First-principles data

At the rVV10 level, orthorhombic Mo$_3$VTe$_8$ in Pmm2 shows a bulk modulus K of 38 GPa.
According to optPBE-vdW, orthorhombic HfSe$_2$ in Pnma has a bulk modulus K of 78 GPa.
According to HSE06, cubic Sr$_6$SnSiNF in F$\bar{4}$3m has a bulk modulus K of 41 GPa.
According to PET-OMat-S (machine-learned potential), PdNi2Sn in P4/mmm has a bulk modulus K of 158 GPa.
At the SevenNet-0 (machine-learned potential) level, monoclinic Hf$_2$Se$_3$ in C2/m (at the lattice parameters of Hf$_2$S$_3$) shows a bulk modulus K of 107 GPa.
According to PBEsol, tetragonal TaMnPd$_6$ in P4/mmm has a bulk modulus K of 203 GPa.
At the SevenNet-l3i5 (machine-learned potential) level, monoclinic TaTiPt$_{10}$ in C2/m shows a bulk modulus K of 237 GPa.
At the PET-OMat-S+D3(BJ) (machine-learned potential) level, rhombohedral Cs$_5$AgAs$_2$ in R$\bar{3}$m shows a bulk modulus K of 15 GPa.
According to MACE-MPA-0 (machine-learned potential), rhombohedral Cd$_2$Mg$_5$S$_7$ in R3m has a bulk modulus K of 55 GPa.
At the rev-vdW-DF2 level, monoclinic ZrSnS$_4$ in C2/m shows a bulk modulus K of 34 GPa.
According to r2SCAN, orthorhombic La$_2$ScSn$_2$ in Immm has a bulk modulus K of 60 GPa.
According to r2SCAN+rVV10, HfMoSe4 in #164 has a bulk modulus K of 39 GPa.
According to PET-OMat-S (machine-learned potential), cubic ordered ScAs$_{0.75}$P$_{0.25}$ in Pm$\bar{3}$m has a bulk modulus K of 85 GPa.
According to PBEsol, cubic PdSi in Pm$\bar{3}$m (at p = 3 GPa) has a bulk modulus K of 188 GPa.
At the r2SCAN level, cubic V$_6$WSi in Pm$\bar{3}$ shows a bulk modulus K of 209 GPa.
At the PET-MAD-S 1.6 (machine-learned potential) level, monoclinic In$_3$GaAl$_2$PN$_5$ in Cm shows a bulk modulus K of 141 GPa.
According to PBEsol, trigonal TlZnSbBr$_6$ in P312 (at the lattice parameters of TlCdSbBr$_6$) has a bulk modulus K of 14 GPa.
At the PET-OMat-S (machine-learned potential) level, Ba2EuSb2 in #164 shows a bulk modulus K of 26 GPa.
According to PBEsol, trigonal MgZn$_5$Se$_2$Te$_4$ in P3m1 has a bulk modulus K of 51 GPa.
According to MEAM (force field), orthorhombic Fe$_4$CoNi$_3$ in Fmm2 (remark: not the ground state) has a bulk modulus K of 183 GPa.
According to PET-OMAD-S (machine-learned potential), hexagonal LiBa$_2$CuAs$_2$ in P$\bar{6}$m2 has a bulk modulus K of 45 GPa.
According to N12, cubic HfAgZn$_2$ in Fm$\bar{3}$m has a bulk modulus K of 112 GPa.
At the rVV10 level, trigonal La$_2$CCl$_2$ in P$\bar{3}$m1 shows a bulk modulus K of 37 GPa.
At the PBEsol level, La4InGa3O12 in P-1 shows a bulk modulus K of 165 GPa.